formula	symmetry	system	functional	remark	result
GaP (space group F-43m) doped with C to 1.5×10²¹ cm⁻³ (6.25% substitution of Ga)	-	periodic dopants in the neutral charge state, lattice vectors of the r2SCAN-relaxed undoped host, spin-orbit effects omitted	r²SCAN	not checked against measurements	theoretical center of gravity of the in-gap impurity band relative to the valence-band maximum 1.46 eV; theoretical offset from the valence band maximum to the bottom of the in-gap dopant band 0.92 eV; theoretical top of the impurity band in the band gap, measured from the valence band maximum 1.63 eV; electron filling of the in-gap dopant band 50 %; projection of the in-gap impurity band onto the C atom 18 %; percentage of the dopant-induced band in the gap residing on the atoms next to carbon 33 %
association complex formed by HfH₃I and BH₃ in the gas phase before they exchange ligands to yield HfH₄ and BH₂I	-	spin multiplicity 1	PBE0-D3(BJ)//ωB97X-D3(BJ)	not checked against measurements	relative enthalpy at 298 K (vs. separated reactants) -260.0 kJ mol⁻¹
HfSiO4	I41/amd	Au on Hf's site	HSE06	-	lowest thermodynamically stable charge state -3 e
amorphous mixed oxide of indium, gallium and zinc in the atomic proportions 2:1:1	-	16 non-hydroxyl O atoms (those within 4 Å of the defect) at two interstitial H from a split H2 (charge 0; as one H on metal and a hydroxyl; the metals nearest to either H are In at 1.7 Å, Zn at 2.5 Å, Ga at 2.6 Å, In at 2.6 Å and Ga at 3.0 Å)	r²SCAN	not checked against measurements; a learned potential made the glass; the structure isn't a minimum in HSE06	initial-state contribution to the mean oxygen 1s binding-energy shift from the same atoms in the absence of the defect -0.03 eV
amorphous In-Ga-Zn oxide (In:Ga:Zn = 2:1:3)	-	90 O atoms, defect-free, quenched sample 7	r²SCAN	not checked against measurements; a learned potential made the glass	mean O 1s core-level binding-energy shift for the 12 sites with 1 In, 1 Ga and 1 Zn nearest neighbors (initial state, relative to the mean of all O sites) -0.12 eV; mean O 1s core-level binding-energy shift for the 6 sites with 1 In, 1 Ga and 2 Zn nearest neighbors (initial state, relative to the mean of all O sites) 0.51 eV; average initial-state O 1s binding energy shift of the 3 atoms bonded to 1 In and 2 Zn, relative to the average over all O atoms -0.60 eV; average initial-state O 1s binding energy shift of the 8 atoms bonded to 1 In and 3 Zn, relative to the average over all O atoms 0.04 eV; O 1s XPS binding energy shift from the all-O average (initial-state approximation, mean of the 5 sites coordinated to 4 Zn) 0.07 eV
β-Si₃N₄(0001) (NH₂: 6.0/nm², NH: 6.0/nm²)	-	reaction N-SiH3* + N2H4 → N-SiH2(NHNH2)* + H2 (co-reactant's ligand exchange; following N-H* + SiH3(NiPr2) → N-SiH3* + HNiPr2; the grafted Si is bonded to one NH of the surface), computational cell spanning 1.50 nm^2	r2SCAN+rVV10	not checked against measurements	adsorption energy E_ads of the reactant (negative = exothermic) -0.43 eV; E(separated products) − E(separated reactants) -0.46 eV; E(separated products) − E(separated reactants) at the best site found -0.67 eV; energy of reaction with all products still adsorbed, relative to the isolated reactants -0.52 eV; desorption energy E_des of the gaseous product 0.06 eV
thermal ALD of ZrAl3 on Al-terminated D023-ZrAl3(110) from ZrBr4, then Al(N(CH3)2)3, then H2	-	doses: 10 Pa for 2 s then 100 Pa for 10 s then 100 Pa for 10 s, with 5 s purges	a mean-field microkinetic model on optB88-vdW//rev-vdW-DF2 (worse than guessing on published processes)	this model missed its lab check; saturation is unsure, as dense layers rebuild the surface; no growth of ZrAl3, with solid ZrN favoured; that may be false, as this functional puts deposition too far uphill	net Al deposition per ALD cycle at 100 °C 0.00 atoms/nm²; net Zr deposition per ALD cycle at 100 °C 0.00 atoms/nm²
pristine Si(001)(2×1)	-	band of the wag of SiH2 bonded to Cl and Ge (one mode per cell) at the reacting site after the step SiH3Cl(g) → SiH2Cl* + H* (at neighbouring atoms of two dimers in one row (bare Si and bare Ge)), slab model with a cell area of 2.4 nm²	PBEsol	the product may have lower forms	harmonic frequency 744 1/cm
acidic hydrolysis of Si(SiH₃)₃–F (a cluster model for Si after halogen-based etching) at its Si–F bond by H₃O⁺ in water	-	2 additional explicit water molecules, 1 M etchant, direct pathway without adduct formation	ωB97M-V/SMD//B3LYP-D4	this method missed its lab check; probably too high, as the hydronium must stay beside the bond	gas-phase electronic contribution to the activation free energy at 25 °C -1.5 kJ mol⁻¹; continuum solvation contribution to ΔG‡ at 25 °C 27.9 kJ mol⁻¹; zero-point energy contribution to the Gibbs free energy of activation at 25 °C 1.3 kJ mol⁻¹; thermal enthalpy term in the activation free energy at 25 °C 0.6 kJ mol⁻¹; entropic component of the activation free energy (−TΔS, 25 °C) 48.1 kJ mol⁻¹
aqueous reaction in which a water molecule cleaves the B-O bond of B(OH)₂-OSi(OH)₃ (model cluster for borosilicate glass)	-	no added explicit water, 1 mol L⁻¹ etchant, direct reaction path bypassing any adduct	ωB97M-V/SMD//B3LYP-D4	this method missed its lab check	ΔGRC relative to isolated reactants (T = 25 °C) 9.3 kJ mol⁻¹; Gibbs free energy of the TS relative to separated reactants, B-O formation with B-O cleavage and H transfer, at 25 °C 140.3 kJ mol⁻¹; ΔG of the product complex vs. separated reactants (25 °C) 8.1 kJ mol⁻¹
2H-stacked MoTe₂ (P63/mmc) in which carbon substitutes for 2.08% of the tellurium atoms (impurity density 5.4×10²⁰ cm⁻³)	-	neutral dopants periodically arranged in the layered bulk, cell fixed to the undoped r2SCAN+rVV10 one, spin-orbit interaction omitted	TASK on r2SCAN+rVV10 geometries	not checked against measurements	VBM shift upon doping, with host-core alignment -0.093 eV; band-unfolding weight of the VBM state 85 %; proportion of the VBM wavefunction residing on C 1.4 %; dopant-induced CB edge shift (host-core reference) 0.003 eV; conduction-band-edge spectral weight after doping 92 %; C character at the bottom of the conduction band 1.6 %
ionizing electron–CoF(CO)₃ collision in the gas phase that yields the CoF(CO)₂ cation, a neutral CO fragment and 2 free electrons	-	-	CCSD(T)//ωB97X-D3(BJ)	not checked against measurements; some of this molecule's thresholds have a large triples correction; a ground state's spin is unsure	thermodynamic threshold energy at 0 K 9.50 eV
amorphous mixed oxide of indium, gallium and zinc in the atomic proportions 2:3:1	-	O atom (bonded to 1 Ga and 3 Zn; 3.30 Å from the defect) at an O vacancy holding one H (charge -1; as H on metal; the missing O was bonded to 1 In, 2 Ga and 1 Zn; nearest metals Zn at 1.6 Å, Ga at 2.0 Å, Ga at 2.1 Å, In at 2.5 Å and Ga at 2.9 Å)	r²SCAN	not checked against measurements; a learned potential made the glass; it may ionize in a larger cell; metals trap two of the electrons, and in HSE06 such forms are almost never as stable as charge +1; without the cell's charged background, about 0.2 eV higher per unit of positive charge; with the core hole its sign may differ	O 1s BE shift (initial state only) vs. mean O BE of the defect-free film 0.21 eV; change in the atom's initial-state O 1s binding energy on introducing the defect -0.41 eV
AlN(0001), with OH on three in four of the top Al atoms and H2O on the rest	-	etch step *Al + *OH + HCl(g) + H2O(g) → *Al-Cl + H2O(g) + H2O(g) (HCl turning OH into H2O, with H2O as the proton's relay), 1.00 nm² cell	HSE06-D3(BJ)//r2SCAN+rVV10	one edge is a state of the slab's back; the polar slab has an unscreened field; the surface is metastable, as it has a lower form	theoretical HOMO–LUMO gap of the thin slab before the step, including surface states 4.01 eV; energy of the highest occupied state of the initial slab, referenced to vacuum -7.56 eV; lowest unoccupied level of the slab relative to the vacuum level before reaction -3.55 eV
fluorinated monoclinic ZrO2(001), with 7.5 bridging F per nm², after replacing 2.8 O per nm² by 2 F each	-	1.07 nm² cell	rev-vdW-DF2//r2SCAN+rVV10	a rebuilt layer, which a real surface needn't reach	vacuum potential energy step change from the unmodified surface, relative to the deep-slab potential 0.89 eV
nucleophilic cleavage of the Si–O bond of SiF₃–OSn(OH)₃, a molecular model of tin silicate, by the F⁻ ion in water	-	associative pathway, 3 additional explicit waters, etchant concentration 1 mol/L	PBE0-D3(BJ)/SMD//B3LYP-D4	this method missed its lab check; includes the metal's uptake of water; the metal may hold too few waters; forms with a further bridge, which can be much lower, were left out	ΔGRC relative to isolated reactants (T = 25 °C) -36.4 kJ mol⁻¹; ΔG‡(TS1) vs. separated reactants (Si–F formation, 25 °C) -20.9 kJ mol⁻¹; ΔG for forming the first intermediate, an adduct, from the separate reactants at 25 °C -40.2 kJ mol⁻¹; free energy of the second transition state (2 hydrogen transfers) with respect to the isolated reactants at 25 °C -21.3 kJ mol⁻¹; relative Gibbs energy of the adduct INT2 (25 °C, separated reactants as zero) -38.6 kJ mol⁻¹; G(TS3, Si-O forming) − G(separated reactants) at 25 °C -18.7 kJ mol⁻¹